{"formula": "HfCo4Al8", "sg": "I4/mmm", "xc": "DFT (PBEsol)", "density of states within about 0.4 eV of the Fermi level [states/eV per atom]": 0.617}
{"formula": "SnSi4C", "sg": "Cm", "xc": "DFT (PBEsol)", "remark": "doubtful", "density of states within about 0.4 eV of the Fermi level [states/eV per atom]": 0.125}
{"formula": "TaSi5C6", "sg": "P3m1", "xc": "LAK", "density of states within about 0.4 eV of the Fermi level [states/eV per atom]": 0.141}
{"formula": "Al6PAs3Sb2", "sg": "P3m1", "xc": "DFT (PBE)", "density of states within about 0.4 eV of the Fermi level [states/eV per atom]": 0.330}
{"formula": "MoReS2Te2", "sg": "Imm2", "xc": "DFT (PBE)", "density of states within about 0.4 eV of the Fermi level [states/eV per atom]": 0.408}
{"formula": "V2Al5", "sg": "P4/mbm", "case": "+0.5% biaxial strain in the (001) plane", "xc": "LAK", "density of states within about 0.4 eV of the Fermi level [states/eV per atom]": 0.514}
{"formula": "RuIrCu6Al8", "sg": "Cmmm", "xc": "DFT (PBEsol)", "density of states within about 0.4 eV of the Fermi level [states/eV per atom]": 0.297}
{"formula": "HfZrV4N6", "sg": "C2/m", "xc": "PW91", "density of states within about 0.4 eV of the Fermi level [states/eV per atom]": 0.595}
{"formula": "InBN2", "sg": "P-6m2", "xc": "rev-vdW-DF2", "density of states within about 0.4 eV of the Fermi level [states/eV per atom]": 0.304}
{"formula": "Pb3HfNb2O9", "sg": "Cmmm", "case": "-1% biaxial strain in the (001) plane", "xc": "WC", "density of states within about 0.4 eV of the Fermi level [states/eV per atom]": 0.309, "energy relative to the unstrained cell [meV/atom]": 3.292, "mean in-plane stress, positive in tension [GPa]": -4.102}
{"formula": "YMn2Ge2C", "sg": "P4/mmm", "case": "spins ferromagnetic", "xc": "DFT (PBE)", "density of states within about 0.4 eV of the Fermi level [states/eV per atom]": 0.678, "spin polarisation near the Fermi level [%]": -15.15, "largest spin moment on one atom [μB]": 0.674}
{"formula": "MnAu", "sg": "Pm-3m", "xc": "DFT (PBE)", "density of states within about 0.4 eV of the Fermi level [states/eV per atom]": 0.586, "largest spin moment on one atom [μB]": 3.582, "experiment": "MnAu (distorted CsCl type, P4/mmm): ordered moment 3.5 μB (for Mn)"}
{"formula": "ZrTi3Si4", "sg": "Pm", "case": "+2% biaxial strain in the (100) plane", "xc": "DFT-LDA", "density of states within about 0.4 eV of the Fermi level [states/eV per atom]": 0.412}
{"formula": "Ti2NbMoAl12", "sg": "Pmmm", "case": "-1.5% biaxial strain in the (100) plane", "xc": "DFT (PBE)", "density of states within about 0.4 eV of the Fermi level [states/eV per atom]": 0.305}
{"formula": "In4AuAlAs5P", "sg": "Cm", "xc": "TPSS", "density of states within about 0.4 eV of the Fermi level [states/eV per atom]": 0.296}
{"formula": "Ca2MgPbGe2", "sg": "P-4m2", "case": "P-4m2 order with 100% unlike pairs", "xc": "r2SCAN+SOC", "density of states within about 0.4 eV of the Fermi level [states/eV per atom]": 0.381}
{"formula": "Chevrel-phase NdMo6Se8", "xc": "DFT (PBEsol)", "remark": "doubtful", "density of states within about 0.4 eV of the Fermi level [states/eV per atom]": 0.684, "spin polarisation near the Fermi level [%]": 52.66}
{"formula": "NiCr2Se4", "sg": "Fd-3m", "case": "-0.75% uniaxial strain along [001]", "xc": "DFT (PBE)", "remark": "doubtful", "density of states within about 0.4 eV of the Fermi level [states/eV per atom]": 0.549, "spin polarisation near the Fermi level [%]": 56.56, "largest spin moment on one atom [μB]": 2.777, "energy relative to the unstrained cell [meV/atom]": 0.184, "uniaxial stress, positive in tension [GPa]": -0.401}
{"formula": "GeSi6C6Sn", "sg": "R3m", "case": "+1% uniaxial strain along [11-20]", "xc": "GFN1-xTB (tight binding)", "density of states within about 0.4 eV of the Fermi level [states/eV per atom]": 0.082}
{"formula": "cementite-type Co3C", "xc": "WC", "density of states within about 0.4 eV of the Fermi level [states/eV per atom]": 1.081, "spin polarisation near the Fermi level [%]": -56.01, "largest spin moment on one atom [μB]": 1.115}
{"formula": "SnSiGe2", "sg": "P3m1", "case": "P3m1 order with 75% unlike pairs", "xc": "DFT (PBEsol)", "density of states within about 0.4 eV of the Fermi level [states/eV per atom]": 0.119, "energy relative to the P31m order [meV/atom]": 15.29}
{"formula": "Hf2Ti2AlN3", "sg": "P-3m1", "case": "+0.75% biaxial strain in the (0001) plane", "xc": "DFT (PBE)", "density of states within about 0.4 eV of the Fermi level [states/eV per atom]": 0.293}
{"formula": "TaNb3Co8", "sg": "P3m1", "case": "no spin", "xc": "vdW-DF", "density of states within about 0.4 eV of the Fermi level [states/eV per atom]": 1.482}
{"formula": "NbW2ReSe8", "sg": "P3m1", "case": "+3% shear strain between [11-20] and [1-100]", "xc": "PBE+D3(BJ)", "density of states within about 0.4 eV of the Fermi level [states/eV per atom]": 0.383, "spin polarisation near the Fermi level [%]": 10.26, "largest spin moment on one atom [μB]": 0.451, "energy relative to the unstrained cell [meV/atom]": 2.961, "shear stress [GPa]": 1.571}
{"formula": "MoReS3Se", "sg": "Pm", "case": "+1% biaxial strain in the (001) plane", "xc": "r2SCAN meta-GGA", "density of states within about 0.4 eV of the Fermi level [states/eV per atom]": 0.410}
{"formula": "Ga2B4N5P", "sg": "P3m1", "case": "on the lattice of Al2B4N5P", "xc": "r2SCAN+rVV10", "density of states within about 0.4 eV of the Fermi level [states/eV per atom]": 0.168}
{"formula": "WMo2ReS8", "sg": "P-6m2", "xc": "revPBE", "density of states within about 0.4 eV of the Fermi level [states/eV per atom]": 0.252}
{"formula": "ZrTi9Ge6", "sg": "Amm2", "xc": "r2SCAN meta-GGA", "density of states within about 0.4 eV of the Fermi level [states/eV per atom]": 0.660}
{"formula": "Pd6Ge2Si", "sg": "P-62c", "xc": "DFT-LDA", "density of states within about 0.4 eV of the Fermi level [states/eV per atom]": 0.237}
{"formula": "HfW2N3", "sg": "P2/m", "xc": "AM05", "density of states within about 0.4 eV of the Fermi level [states/eV per atom]": 0.522}
{"formula": "CsNiAs2Te7", "sg": "C2", "xc": "BLYP", "density of states within about 0.4 eV of the Fermi level [states/eV per atom]": 0.507}
{"formula": "rhombohedral Sb", "sg": "R-3m", "xc": "DFT (PBE)", "remark": "doubtful", "density of states within about 0.4 eV of the Fermi level [states/eV per atom]": 0.161}